Task: estimate the PBEsol on HSE06 geometries result for interstitial O in monoclinic ZrO2 [P21/c] (charge -1, spin 1/2, about C1 symmetry, nucleus: Zr with 7 O at 2.06 to 2.29 Å, 3.19 Å from the atom with the most spin) (remark: this charge is never the stable one; the isotropic part is numerically unsure by about 3 MHz; the isotropic part lacks core polarization).
Answer: isotropic ⁹¹Zr HFCC 5.54 MHz

Q: What does PBEsol on HSE06 geometries give for aluminum incorporated on the zirconium sublattice in HZO [No. 7] (polar orthorhombic phase, Hf and Zr in alternate (001) planes, charge 0, spin 1/2, about C1 symmetry, nucleus: Zr with 7 O at 2.00 to 2.47 Å, 2.47 Å from the atom with the most spin) (remark: a lower, rearranged state exists; the isotropic part is numerically unsure by about 3 MHz; the isotropic part lacks core polarization)?
A: The isotropic ⁹¹Zr HFCC is 6.03 MHz.